Relaxed structures from a DFT study of the reaction O-H* + VO(OiPr)3 → O-VO(OiPr)2* + iPrOH (first ligand exchange) on hydroxylated monoclinic HfO2(-111), with 2.3 terminal OH and 2.3 bridging OH per nm²

They can include metastable forms and reference structures, such as a clean host or a free molecule. Learned potentials proposed many of the starting structures, and made any amorphous part.

A slab (C9H33Hf36O82V), relaxed in r2SCAN+rVV10 with the first 45 atoms held:
161
Lattice="11.8704 0 0 -4.9449 11.0328 0 0 0 27.5" pbc="T T F"
H 5.751 0.775 6.004
H 0.148 4.439 6
H 6.411 8.122 6.001
O 6.536 0.742 6.556
O 0.933 4.409 6.553
O 7.196 8.091 6.554
H 7.313 2.317 6.789
H 1.708 5.995 6.787
H -3.897 9.674 6.787
O 7.827 3.063 7.194
O 2.221 6.74 7.193
O -3.384 10.418 7.194
O 10.59 0.437 7.717
O 4.985 4.115 7.717
O -0.62 7.793 7.717
O 4.18 0.523 7.891
O -1.425 4.201 7.891
O 4.84 7.878 7.891
O 1.743 1.992 8.309
Hf 9.5 2.307 8.263
O 8.008 5.67 8.308
Hf 3.895 5.984 8.263
O 2.403 9.348 8.307
Hf -1.71 9.662 8.263
Hf 6.26 0.164 8.485
O 8.253 0.694 8.528
Hf 3.756 2.563 8.468
Hf 0.655 3.841 8.484
O 2.648 4.372 8.528
Hf -1.849 6.241 8.467
Hf 6.92 7.519 8.484
O -2.957 8.05 8.527
Hf 4.416 9.918 8.467
Hf 0.508 0.409 8.787
Hf 6.774 4.087 8.787
Hf 1.168 7.764 8.787
O 5.817 2.115 9.188
O 0.213 5.793 9.187
O 6.478 9.47 9.187
O -0.555 2.245 9.378
O 5.71 5.923 9.378
O 0.105 9.6 9.378
O 8.502 3.201 9.728
O 2.897 6.879 9.728
O -2.708 10.556 9.728
O 3.693 2.747 10.431
O -1.911 6.454 10.442
O 4.361 10.115 10.43
O 6.602 0.146 10.784
O 1.005 3.816 10.792
O 7.287 7.503 10.803
O 0.209 0.293 10.937
O 6.479 3.985 10.939
O 0.864 7.659 10.944
Hf 5.49 1.971 11.288
Hf -0.132 5.668 11.318
Hf 6.162 9.327 11.298
Hf -0.269 2.27 11.532
Hf 6.003 5.963 11.536
O -1.384 4.084 11.612
O 4.887 7.771 11.614
Hf 0.387 9.633 11.59
O 4.225 0.411 11.655
O 9.62 1.683 11.655
Hf 8.511 3.494 11.748
O 4.018 5.362 11.655
Hf 2.902 7.175 11.739
O -1.582 9.027 11.677
Hf -2.691 10.827 11.757
Hf 8.359 0.124 11.963
Hf 2.755 3.806 11.962
Hf -2.817 7.461 12.034
O 2.429 9.16 12.34
O 1.781 1.763 12.367
O 8.046 5.479 12.38
O 7.223 1.945 12.497
O 1.63 5.636 12.497
O -3.962 9.305 12.522
O 4.565 3.028 12.825
O 5.209 10.382 12.824
O -1.06 6.646 12.888
O -0.283 2.523 13.56
O 5.977 6.196 13.566
O 0.338 9.845 13.631
O 8.79 3.473 13.892
O 3.21 7.195 13.896
O 2.416 3.683 14.035
O -2.388 10.818 14.014
O 3.087 11.024 14.063
O -3.118 7.372 14.173
Hf 1.463 1.679 14.488
Hf 7.722 5.342 14.499
Hf 2.115 9.026 14.466
O 6.246 8.744 14.637
O 5.594 1.421 14.776
Hf 7.591 1.919 14.796
Hf 4.496 3.266 14.771
O -0.005 5.039 14.794
Hf 1.985 5.599 14.781
Hf 5.137 10.567 14.782
Hf -3.678 9.287 14.853
O 0.219 0.102 14.992
Hf -1.274 3.427 15.023
O 6.518 3.776 15.013
Hf -1.1 6.81 14.958
Hf 4.997 7.156 15.009
O 0.929 7.427 14.985
Hf -0.607 10.93 15.158
O 9.655 1.557 15.424
O 4.058 5.262 15.399
O 3.25 1.773 15.495
O 9.491 5.226 15.525
O 3.943 9.021 15.542
O -1.471 8.892 15.699
O 0.42 2.688 16.086
O 6.671 6.401 16.083
O 1.182 10.031 16.052
H 0.95 3.443 16.467
H 7.149 7.177 16.484
H 1.665 10.781 16.484
O 7.326 1.325 16.746
O 1.757 4.93 16.71
O 7.757 8.752 16.736
H 8.15 1.305 17.24
H 2.594 4.867 17.18
O -0.909 6.951 17.154
O -1.067 10.771 17.24
H 2.283 7.609 17.305
H -0.877 4.964 17.522
H -3.534 8.795 17.51
H 1.496 0.849 17.648
V -0.927 8.829 17.587
H 3.823 1.707 17.709
H 8.617 5.795 17.715
C -1.122 5.865 18.098
C 3.582 0.77 18.216
H 3.71 8.187 18.194
C 2.664 7.891 18.286
H 2.139 9.971 18.315
C 2.104 0.767 18.55
C -2.566 5.798 18.558
O -2.127 8.787 18.63
O 0.471 8.862 18.627
C 1.86 9.055 18.847
H 0.863 5.933 18.903
H 2.6 7.025 18.945
H 5.52 0.645 19.144
H 9.16 4.871 19.118
H -3.121 10.894 19.088
H 1.875 1.628 19.182
H -2.807 6.63 19.219
C -0.161 5.927 19.265
C 4.469 0.644 19.437
H -0.306 5.034 19.878
H -0.343 6.804 19.886
H -0.697 10.766 19.996
H 4.295 1.501 20.09
C 2.092 9.232 20.338
H 3.156 9.387 20.527
H 1.541 10.087 20.725
H 1.773 8.336 20.873

A slab (C9H33Hf36O82V), relaxed in r2SCAN+rVV10 with the first 45 atoms held:
161
Lattice="11.8704 0 0 -4.9449 11.0328 0 0 0 27.5" pbc="T T F"
H 5.751 0.775 6.004
H 0.148 4.439 6
H 6.411 8.122 6.001
O 6.536 0.742 6.556
O 0.933 4.409 6.553
O 7.196 8.091 6.554
H 7.313 2.317 6.789
H 1.708 5.995 6.787
H -3.897 9.674 6.787
O 7.827 3.063 7.194
O 2.221 6.74 7.193
O -3.384 10.418 7.194
O 10.59 0.437 7.717
O 4.985 4.115 7.717
O -0.62 7.793 7.717
O 4.18 0.523 7.891
O -1.425 4.201 7.891
O 4.84 7.878 7.891
O 1.743 1.992 8.309
Hf 9.5 2.307 8.263
O 8.008 5.67 8.308
Hf 3.895 5.984 8.263
O 2.403 9.348 8.307
Hf -1.71 9.662 8.263
Hf 6.26 0.164 8.485
O 8.253 0.694 8.528
Hf 3.756 2.563 8.468
Hf 0.655 3.841 8.484
O 2.648 4.372 8.528
Hf -1.849 6.241 8.467
Hf 6.92 7.519 8.484
O -2.957 8.05 8.527
Hf 4.416 9.918 8.467
Hf 0.508 0.409 8.787
Hf 6.774 4.087 8.787
Hf 1.168 7.764 8.787
O 5.817 2.115 9.188
O 0.213 5.793 9.187
O 6.478 9.47 9.187
O -0.555 2.245 9.378
O 5.71 5.923 9.378
O 0.105 9.6 9.378
O 8.502 3.201 9.728
O 2.897 6.879 9.728
O -2.708 10.556 9.728
O 3.692 2.749 10.431
O -1.911 6.454 10.442
O 4.362 10.117 10.431
O 6.603 0.145 10.784
O 1.005 3.817 10.791
O 7.287 7.504 10.803
O 0.21 0.293 10.938
O 6.478 3.984 10.938
O 0.864 7.66 10.944
Hf 5.49 1.97 11.287
Hf -0.132 5.667 11.317
Hf 6.162 9.328 11.298
Hf -0.269 2.271 11.532
Hf 6.002 5.963 11.535
O -1.383 4.083 11.612
O 4.886 7.772 11.612
Hf 0.387 9.633 11.589
O 4.225 0.411 11.654
O 9.622 1.682 11.657
Hf 8.511 3.492 11.748
O 4.018 5.364 11.656
Hf 2.902 7.176 11.74
O -1.582 9.027 11.677
Hf -2.692 10.827 11.757
Hf 8.359 0.123 11.966
Hf 2.755 3.807 11.963
Hf -2.819 7.462 12.032
O 2.429 9.161 12.344
O 1.782 1.764 12.368
O 8.047 5.477 12.377
O 7.224 1.943 12.494
O 1.629 5.637 12.497
O -3.963 9.305 12.524
O 4.564 3.028 12.823
O 5.21 10.377 12.829
O -1.062 6.644 12.886
O -0.28 2.525 13.56
O 5.98 6.203 13.564
O 0.336 9.846 13.63
O 8.792 3.469 13.891
O 3.211 7.196 13.896
O 2.417 3.687 14.038
O -2.387 10.821 14.013
O 3.093 11.025 14.069
O -3.123 7.372 14.169
Hf 1.466 1.68 14.488
Hf 7.723 5.343 14.495
Hf 2.111 9.028 14.471
O 6.25 8.747 14.656
O 5.594 1.427 14.773
Hf 7.593 1.92 14.8
Hf 4.498 3.267 14.768
O -0.002 5.04 14.801
Hf 1.986 5.606 14.785
Hf 5.14 10.565 14.788
Hf -3.67 9.287 14.857
O 0.223 0.102 14.995
Hf -1.273 3.428 15.022
O 6.517 3.781 15.005
Hf -1.102 6.814 14.951
Hf 4.999 7.155 15.01
O 0.927 7.43 14.983
Hf -0.603 10.933 15.157
O 9.662 1.555 15.426
O 4.062 5.264 15.401
O 3.253 1.775 15.497
O 9.49 5.225 15.518
O 3.938 9.011 15.555
O -1.468 8.883 15.685
O 1.184 10.06 16.038
O 0.424 2.692 16.088
O 6.675 6.399 16.083
H 0.951 3.445 16.468
H 7.156 7.172 16.485
H 1.663 10.777 16.52
O 1.771 4.956 16.723
O 7.779 8.752 16.747
O 7.33 1.376 16.755
O -0.942 6.943 17.148
H 8.159 1.344 17.242
H 2.618 4.873 17.169
O -1.114 10.751 17.234
H -0.903 4.951 17.478
H -3.518 8.793 17.523
H 1.416 0.788 17.593
V -0.919 8.82 17.592
H 3.73 1.682 17.715
H 8.602 5.771 17.735
H 3.085 9.354 17.785
C -1.132 5.844 18.072
C 3.492 0.738 18.21
C 2.006 0.708 18.507
O 0.553 8.833 18.489
C -2.566 5.772 18.564
O -2.072 8.769 18.688
H 0.873 5.906 18.824
C 2.818 9.579 18.816
H 2.516 10.626 18.884
H -3.215 10.826 19.032
H 1.749 1.56 19.141
H 9.171 4.845 19.127
H 5.405 0.611 19.187
C -0.142 5.885 19.214
H -2.793 6.605 19.228
H 2.004 7.63 19.176
C 1.699 8.676 19.306
H 3.698 9.431 19.446
C 4.347 0.611 19.452
H -0.262 4.981 19.815
H -0.325 6.746 19.857
H -0.836 10.733 20.001
H 4.158 1.466 20.105
C 1.355 8.923 20.765
H 1.178 9.984 20.945
H 0.468 8.366 21.065
H 2.19 8.605 21.392

A slab (C9H33Hf36O82V), relaxed in r2SCAN+rVV10 with the first 45 atoms held:
161
Lattice="11.8704 0 0 -4.9449 11.0328 0 0 0 27.5" pbc="T T F"
H 5.751 0.775 6.004
H 0.148 4.439 6
H 6.411 8.122 6.001
O 6.536 0.742 6.556
O 0.933 4.409 6.553
O 7.196 8.091 6.554
H 7.313 2.317 6.789
H 1.708 5.995 6.787
H -3.897 9.674 6.787
O 7.827 3.063 7.194
O 2.221 6.74 7.193
O -3.384 10.418 7.194
O 10.59 0.437 7.717
O 4.985 4.115 7.717
O -0.62 7.793 7.717
O 4.18 0.523 7.891
O -1.425 4.201 7.891
O 4.84 7.878 7.891
O 1.743 1.992 8.309
Hf 9.5 2.307 8.263
O 8.008 5.67 8.308
Hf 3.895 5.984 8.263
O 2.403 9.348 8.307
Hf -1.71 9.662 8.263
Hf 6.26 0.164 8.485
O 8.253 0.694 8.528
Hf 3.756 2.563 8.468
Hf 0.655 3.841 8.484
O 2.648 4.372 8.528
Hf -1.849 6.241 8.467
Hf 6.92 7.519 8.484
O -2.957 8.05 8.527
Hf 4.416 9.918 8.467
Hf 0.508 0.409 8.787
Hf 6.774 4.087 8.787
Hf 1.168 7.764 8.787
O 5.817 2.115 9.188
O 0.213 5.793 9.187
O 6.478 9.47 9.187
O -0.555 2.245 9.378
O 5.71 5.923 9.378
O 0.105 9.6 9.378
O 8.502 3.201 9.728
O 2.897 6.879 9.728
O -2.708 10.556 9.728
O 3.703 2.766 10.431
O -1.909 6.445 10.443
O 4.358 10.111 10.432
O 6.613 0.154 10.786
O 0.999 3.836 10.793
O 7.281 7.499 10.796
O 0.202 0.293 10.945
O 6.474 3.977 10.936
O 0.863 7.652 10.94
Hf 5.493 1.98 11.293
Hf -0.13 5.665 11.32
Hf 6.159 9.325 11.293
Hf 5.999 5.954 11.537
Hf 0.391 9.63 11.54
O 4.225 0.415 11.615
Hf -0.272 2.282 11.573
O -1.384 4.088 11.623
O 4.884 7.768 11.628
O 9.621 1.68 11.676
O 4.013 5.363 11.664
Hf 2.902 7.171 11.747
O -1.583 9.033 11.677
Hf -2.7 10.848 11.743
Hf 8.52 3.495 11.756
Hf 8.362 0.115 11.976
Hf 2.75 3.799 11.97
Hf -2.824 7.457 12.018
O 1.772 1.802 12.323
O 2.43 9.147 12.347
O 8.032 5.464 12.368
O 7.242 1.962 12.512
O 1.621 5.629 12.521
O -3.967 9.293 12.518
O 4.554 3.017 12.835
O 5.21 10.362 12.832
O -1.055 6.669 12.898
O -0.295 2.513 13.607
O 5.969 6.18 13.566
O 0.384 9.89 13.565
O 3.168 7.201 13.913
O -2.417 10.894 13.893
O 8.823 3.539 13.965
O 2.422 3.658 14.06
O -3.18 7.316 14.123
O 3.075 11.005 14.068
Hf 1.463 1.675 14.471
Hf 7.71 5.356 14.51
Hf 2.119 9.039 14.499
O 5.604 1.405 14.714
O 6.241 8.736 14.71
Hf 7.595 1.927 14.781
Hf 4.489 3.216 14.793
O -0.049 5.069 14.837
Hf 1.954 5.59 14.785
Hf -3.635 9.29 14.778
Hf 5.148 10.553 14.79
Hf -1.126 6.919 14.939
O 0.239 0.074 15.014
O 6.502 3.771 15.029
Hf 4.98 7.148 15.002
O 0.903 7.455 15.038
Hf -0.61 10.852 15
Hf -1.269 3.442 15.175
O 9.654 1.511 15.402
O 4.041 5.251 15.399
O -1.567 8.987 15.377
O 3.277 1.668 15.55
O 3.909 9.017 15.571
O 9.463 5.34 15.678
O 0.528 2.656 16.05
O 6.628 6.413 16.065
O 1.062 10.093 16.085
H 1.028 3.424 16.445
H 7.166 7.172 16.438
H 1.583 10.857 16.466
O 7.303 1.303 16.716
O 1.761 4.891 16.712
O 7.953 8.617 16.7
H -3.086 8.439 17.148
H 8.14 1.171 17.169
H 2.608 4.818 17.161
O -1.113 6.883 17.25
H -0.086 8.624 17.285
O -1.585 3.64 17.401
H 10.641 1.67 17.667
H 5.796 4.706 17.73
V -2.006 5.389 17.899
H 1.471 6.801 17.893
C -0.376 7.887 18.032
O 8.171 5.615 18.121
C 10.547 2.534 18.33
H 0.816 2.838 18.439
C 0.875 7.306 18.649
H -2.155 9.01 18.626
H 8.413 2.388 18.7
C 6.073 4.713 18.785
H 6.663 6.779 18.754
C 7.092 5.81 19.037
C -0.034 2.715 19.104
H 6.484 3.738 19.052
H 1.457 8.126 19.076
C -1.274 8.537 19.065
C 9.354 2.362 19.252
H 5.182 4.893 19.391
O -1.444 5.383 19.378
H 0.64 6.594 19.442
H -0.708 9.322 19.571
H 0.129 1.816 19.703
H 9.428 1.403 19.769
H -0.096 3.568 19.778
H -1.593 7.814 19.818
H 9.337 3.151 20.005
C 7.577 5.865 20.469
H 8.318 6.651 20.609
H 8.022 4.916 20.769
H 6.728 6.07 21.123

A slab (C9H33Hf36O82V), relaxed in r2SCAN+rVV10 with the first 45 atoms held:
161
Lattice="11.8704 0 0 -4.9449 11.0328 0 0 0 27.5" pbc="T T F"
H 5.751 0.775 6.004
H 0.148 4.439 6
H 6.411 8.122 6.001
O 6.536 0.742 6.556
O 0.933 4.409 6.553
O 7.196 8.091 6.554
H 7.313 2.317 6.789
H 1.708 5.995 6.787
H -3.897 9.674 6.787
O 7.827 3.063 7.194
O 2.221 6.74 7.193
O -3.384 10.418 7.194
O 10.59 0.437 7.717
O 4.985 4.115 7.717
O -0.62 7.793 7.717
O 4.18 0.523 7.891
O -1.425 4.201 7.891
O 4.84 7.878 7.891
O 1.743 1.992 8.309
Hf 9.5 2.307 8.263
O 8.008 5.67 8.308
Hf 3.895 5.984 8.263
O 2.403 9.348 8.307
Hf -1.71 9.662 8.263
Hf 6.26 0.164 8.485
O 8.253 0.694 8.528
Hf 3.756 2.563 8.468
Hf 0.655 3.841 8.484
O 2.648 4.372 8.528
Hf -1.849 6.241 8.467
Hf 6.92 7.519 8.484
O -2.957 8.05 8.527
Hf 4.416 9.918 8.467
Hf 0.508 0.409 8.787
Hf 6.774 4.087 8.787
Hf 1.168 7.764 8.787
O 5.817 2.116 9.188
O 0.213 5.793 9.187
O 6.478 9.47 9.187
O -0.556 2.245 9.378
O 5.71 5.923 9.378
O 0.104 9.6 9.378
O 8.502 3.201 9.728
O 2.897 6.879 9.728
O -2.708 10.556 9.728
O 3.694 2.776 10.443
O -1.904 6.438 10.43
O 4.353 10.102 10.431
O 6.61 0.138 10.791
O 1.022 3.825 10.804
O 7.262 7.501 10.784
O 0.214 0.307 10.938
O 6.469 3.982 10.945
O 0.869 7.648 10.937
Hf 5.473 1.991 11.319
Hf -0.103 5.65 11.297
Hf 6.15 9.326 11.288
Hf -0.263 2.285 11.536
Hf 0.391 9.625 11.532
O 4.221 0.406 11.612
O -1.379 4.094 11.614
Hf 5.992 5.955 11.589
O 9.623 1.685 11.654
Hf 8.508 3.497 11.739
O 4.023 5.35 11.677
O 4.885 7.767 11.655
O -1.59 9.039 11.655
Hf -2.699 10.849 11.748
Hf 2.914 7.15 11.757
Hf 8.36 0.128 11.961
Hf 2.788 3.783 12.035
Hf -2.852 7.479 11.963
O 8.035 5.482 12.34
O 1.781 1.801 12.381
O 2.441 9.118 12.367
O 7.235 1.958 12.496
O 1.643 5.627 12.522
O -3.987 9.3 12.497
O -1.057 6.704 12.824
O 5.226 10.383 12.824
O 4.545 2.969 12.888
O -0.288 2.518 13.566
O 5.943 6.168 13.63
O 0.377 9.879 13.56
O 8.815 3.517 13.895
O -2.42 10.828 13.893
O 8.021 0.006 14.034
O 3.216 7.141 14.013
O -3.178 7.347 14.064
O 2.486 3.693 14.173
Hf 1.457 1.664 14.5
Hf 7.72 5.348 14.466
Hf 2.123 9.035 14.488
O -0.019 5.067 14.638
O 5.6 1.361 14.794
Hf 7.589 1.922 14.781
Hf -1.129 6.889 14.782
O 6.255 8.776 14.776
Hf -3.619 9.274 14.797
Hf 5.156 10.622 14.77
Hf 1.926 5.609 14.853
O 0.253 0.098 15.015
Hf 4.505 3.133 14.959
Hf -1.268 3.478 15.009
O 6.534 3.749 14.982
O 0.879 7.457 14.993
Hf -0.614 10.782 15.024
Hf 4.998 7.253 15.156
O 9.663 1.584 15.398
O -1.554 8.912 15.425
O 3.226 1.549 15.528
O -2.324 5.343 15.542
O 3.911 9.129 15.493
O 4.134 5.215 15.696
O 0.405 2.723 16.083
O 6.783 6.351 16.053
O 1.08 10.044 16.086
H 0.884 3.5 16.483
H 7.267 7.102 16.483
H 1.611 10.798 16.467
O 7.364 1.255 16.71
O 1.492 5.074 16.736
O -3.884 8.675 16.745
H 8.2 1.193 17.18
O 4.704 3.276 17.154
O 4.534 7.096 17.238
H -3.06 8.652 17.239
H 7.89 3.931 17.324
H 4.734 1.29 17.521
H 2.074 5.116 17.509
V 4.681 5.156 17.585
H 2.135 8.16 17.639
H 2.359 2.129 17.72
H 4.45 9.065 17.701
C 4.491 2.191 18.098
H 9.317 4.528 18.202
C 4.222 8.126 18.211
C 8.272 4.228 18.3
H 7.739 6.306 18.304
C 2.743 8.105 18.543
C 3.048 2.126 18.561
O 3.48 5.111 18.626
O 6.076 5.194 18.633
C 7.464 5.396 18.848
H 6.478 2.258 18.898
H 8.214 3.371 18.971
H 2.902 1.197 19.118
H 2.477 7.205 19.098
H 6.16 8.033 19.142
H 2.81 2.956 19.225
H 2.5 8.974 19.158
C 5.455 2.251 19.262
C 5.108 8.013 19.433
H 5.312 1.359 19.875
H 5.274 3.129 19.885
H 4.903 7.098 19.989
H 4.919 8.866 20.088
C 7.699 5.591 20.336
H 8.764 5.746 20.52
H 7.151 6.453 20.714
H 7.38 4.703 20.884

A slab (C6H25Hf36O81V), relaxed in r2SCAN+rVV10 with the first 45 atoms held:
149
Lattice="11.8704 0 0 -4.9449 11.0328 0 0 0 27.5" pbc="T T F"
H 5.751 0.775 6.004
H 0.148 4.439 6
H 6.411 8.122 6.001
O 6.536 0.742 6.556
O 0.933 4.409 6.553
O 7.196 8.091 6.554
H 7.313 2.317 6.789
H 1.708 5.995 6.787
H -3.897 9.674 6.787
O 7.827 3.063 7.194
O 2.221 6.74 7.193
O -3.384 10.418 7.194
O 10.59 0.437 7.717
O 4.985 4.115 7.717
O -0.62 7.793 7.717
O 4.18 0.523 7.891
O -1.425 4.201 7.891
O 4.84 7.878 7.891
O 1.743 1.992 8.309
Hf 9.5 2.307 8.263
O 8.008 5.67 8.308
Hf 3.895 5.984 8.263
O 2.403 9.348 8.307
Hf -1.71 9.662 8.263
Hf 6.26 0.164 8.485
O 8.253 0.694 8.528
Hf 3.756 2.563 8.468
Hf 0.655 3.841 8.484
O 2.648 4.372 8.528
Hf -1.849 6.241 8.467
Hf 6.92 7.519 8.484
O -2.957 8.05 8.527
Hf 4.416 9.918 8.467
Hf 0.508 0.409 8.787
Hf 6.774 4.087 8.787
Hf 1.168 7.764 8.787
O 5.817 2.115 9.188
O 0.213 5.793 9.187
O 6.478 9.47 9.187
O -0.555 2.245 9.378
O 5.71 5.923 9.378
O 0.105 9.6 9.378
O 8.502 3.201 9.728
O 2.897 6.879 9.728
O -2.708 10.556 9.728
O 3.698 2.765 10.43
O -1.908 6.452 10.439
O 4.366 10.121 10.435
O 6.612 0.144 10.789
O 1.004 3.831 10.785
O 7.285 7.511 10.804
O 0.208 0.292 10.943
O 6.47 3.979 10.937
O 0.862 7.66 10.946
Hf 5.494 1.976 11.29
Hf -0.125 5.664 11.312
Hf 6.154 9.33 11.293
Hf -0.267 2.278 11.537
Hf 6 5.96 11.542
O 4.223 0.415 11.609
O -1.386 4.084 11.606
O 4.885 7.771 11.606
Hf 0.389 9.636 11.586
O 9.627 1.671 11.674
Hf 8.511 3.483 11.748
O 4.022 5.366 11.672
Hf 2.902 7.178 11.748
O -1.59 9.035 11.702
Hf -2.685 10.858 11.748
Hf 8.358 0.114 11.984
Hf 2.754 3.807 11.967
Hf -2.822 7.449 12.016
O 1.771 1.801 12.341
O 8.034 5.461 12.358
O 2.433 9.156 12.351
O 7.226 1.942 12.5
O 1.627 5.638 12.503
O -3.967 9.309 12.538
O 4.552 3.011 12.832
O -1.071 6.642 12.879
O 5.214 10.339 12.856
O -0.275 2.546 13.567
O 5.99 6.236 13.575
O 0.375 9.904 13.613
O 8.798 3.481 13.898
O 3.21 7.2 13.91
O -2.388 10.922 13.936
O 2.422 3.688 14.053
O -3.19 7.316 14.133
O 3.099 11.027 14.082
Hf 1.477 1.706 14.492
Hf 7.739 5.337 14.49
Hf 2.111 9.04 14.498
Hf -3.625 9.319 14.713
O 5.594 1.419 14.783
Hf 7.588 1.924 14.807
Hf 4.496 3.251 14.786
O -0.003 5.055 14.809
Hf 1.984 5.613 14.796
O 6.279 8.756 14.814
Hf 5.149 10.567 14.815
Hf -1.118 6.842 14.92
O 0.245 0.106 14.98
Hf -1.269 3.437 15.039
O 6.51 3.78 14.995
Hf 4.998 7.153 15.032
O 0.909 7.44 14.99
Hf -0.607 10.892 15.15
O -1.563 8.927 15.319
O 9.669 1.559 15.43
O 4.067 5.266 15.41
O 3.256 1.76 15.541
O 9.496 5.234 15.55
O 3.929 9.014 15.56
O 0.424 2.699 16.105
O 6.678 6.361 16.115
O 1.177 10.075 16.073
H 0.951 3.451 16.486
H 1.681 10.81 16.502
H 7.199 7.052 16.558
O 1.76 4.973 16.73
O 7.324 1.381 16.758
O -3.688 8.856 16.779
O -1.241 7.228 17.143
H 2.585 4.915 17.22
O -1.295 10.557 17.207
H 8.132 1.351 17.278
V -2.096 8.864 17.423
H -0.469 5.398 17.538
H 4.547 1.286 17.677
H 2.107 1.506 18.04
H 8.962 5.391 18.093
C -0.915 6.204 18.129
C 4.006 0.507 18.229
H 0.994 7.114 18.494
H 0.842 10.446 18.749
C 2.744 1.09 18.822
C -2.165 5.709 18.825
O -2.255 8.84 19.006
C 0.147 6.735 19.067
C 0.005 10.935 19.247
H 2.193 0.321 19.365
H 3.001 1.887 19.523
H -1.911 4.854 19.457
H -2.593 6.487 19.458
H 0.503 5.925 19.708
H -0.255 7.529 19.697
H 5.346 0.699 19.88
H -0.513 10.213 19.877

A slab (C6H25Hf36O81V), relaxed in r2SCAN+rVV10 with the first 45 atoms held:
149
Lattice="11.8704 0 0 -4.9449 11.0328 0 0 0 27.5" pbc="T T F"
H 5.751 0.775 6.004
H 0.148 4.439 6
H 6.411 8.122 6.001
O 6.536 0.742 6.556
O 0.933 4.409 6.553
O 7.196 8.091 6.554
H 7.313 2.317 6.789
H 1.708 5.995 6.787
H -3.897 9.674 6.787
O 7.827 3.063 7.194
O 2.221 6.74 7.193
O -3.384 10.418 7.194
O 10.59 0.437 7.717
O 4.985 4.115 7.717
O -0.62 7.793 7.717
O 4.18 0.523 7.891
O -1.425 4.201 7.891
O 4.84 7.878 7.891
O 1.743 1.992 8.309
Hf 9.5 2.307 8.263
O 8.008 5.67 8.308
Hf 3.895 5.984 8.263
O 2.403 9.348 8.307
Hf -1.71 9.662 8.263
Hf 6.26 0.164 8.485
O 8.253 0.694 8.528
Hf 3.756 2.563 8.468
Hf 0.655 3.841 8.484
O 2.648 4.372 8.528
Hf -1.849 6.241 8.467
Hf 6.92 7.519 8.484
O -2.957 8.05 8.527
Hf 4.416 9.918 8.467
Hf 0.508 0.409 8.787
Hf 6.774 4.087 8.787
Hf 1.168 7.764 8.787
O 5.817 2.115 9.188
O 0.213 5.793 9.187
O 6.478 9.47 9.187
O -0.555 2.245 9.378
O 5.71 5.923 9.378
O 0.105 9.6 9.378
O 8.502 3.201 9.728
O 2.897 6.879 9.728
O -2.708 10.556 9.728
O 3.709 2.775 10.437
O -1.898 6.47 10.431
O 4.361 10.129 10.434
O 6.623 0.165 10.806
O 1.012 3.824 10.796
O 7.285 7.525 10.79
O 0.205 0.301 10.949
O 6.466 3.969 10.946
O 0.861 7.661 10.945
Hf 5.498 1.98 11.293
Hf -0.117 5.662 11.305
Hf 6.155 9.33 11.279
Hf 5.997 5.968 11.531
O 4.22 0.418 11.568
Hf -0.283 2.29 11.587
O -1.39 4.088 11.551
O 4.877 7.764 11.573
Hf 0.389 9.648 11.586
O 9.614 1.67 11.69
Hf 8.52 3.502 11.734
O 4.029 5.343 11.701
Hf 2.901 7.162 11.749
O -1.575 9.05 11.727
Hf -2.69 10.875 11.752
Hf 8.36 0.107 12.005
Hf 2.746 3.791 11.984
Hf -2.818 7.468 11.992
O 8.036 5.491 12.31
O 2.424 9.139 12.343
O 1.755 1.807 12.359
O 1.622 5.628 12.508
O -3.968 9.324 12.527
O 7.232 1.954 12.57
O 5.192 10.295 12.842
O 4.536 2.914 12.875
O -1.065 6.634 12.867
O -0.292 2.597 13.614
O 6.005 6.283 13.551
O 0.42 10.025 13.617
O 8.866 3.558 13.826
O 3.215 7.182 13.905
O -2.368 10.935 13.933
O 2.425 3.694 14.07
O -3.17 7.354 14.092
O 3.055 10.994 14.103
Hf 7.764 5.381 14.434
Hf 1.433 1.724 14.502
Hf 2.143 9.031 14.477
Hf 7.691 2.008 14.748
Hf -3.602 9.33 14.704
Hf 4.517 3.262 14.812
O 6.509 3.825 14.808
Hf 1.958 5.594 14.813
O 6.312 8.717 14.829
Hf 5.159 10.503 14.793
O -0.028 5.051 14.887
Hf -1.104 6.861 14.895
O 0.258 0.085 14.974
Hf 5.006 7.131 15.035
O 0.918 7.443 14.966
O 9.718 1.423 15.178
O 5.734 1.474 15.174
Hf -1.383 3.442 15.191
Hf -0.589 10.928 15.168
O -1.542 8.962 15.337
O 4.083 5.248 15.424
O 3.266 1.752 15.515
O -2.384 5.35 15.532
O 3.932 8.959 15.567
O 6.692 6.32 16.111
O 1.157 9.976 16.104
O 0.394 2.68 16.15
O 8.589 3.018 16.451
H 0.92 3.423 16.535
H 7.212 7.019 16.541
H 8.142 3.774 16.847
O 1.788 4.999 16.762
O -3.672 8.837 16.779
H 0.99 9.406 16.86
H 2.633 4.938 17.216
O -1.168 7.272 17.155
O -1.274 10.574 17.232
V -2.087 8.871 17.424
H -0.448 5.421 17.542
H 4.301 1.407 17.715
H 1.848 1.315 17.983
H 8.957 5.54 18.071
C -0.881 6.233 18.135
C 3.852 0.569 18.257
H 1.066 7.042 18.538
C 2.504 0.998 18.795
C -2.149 5.76 18.817
H 0.826 10.827 18.863
O -2.237 8.843 19.011
C 0.18 6.73 19.092
C 4.821 0.086 19.315
H 2.032 0.181 19.342
H -1.94 4.846 19.376
H 2.636 1.84 19.478
H -2.529 6.513 19.507
H -0.2 7.559 19.691
H 0.475 5.921 19.764
H -0.54 10.277 19.867
H 5.02 0.896 20.018
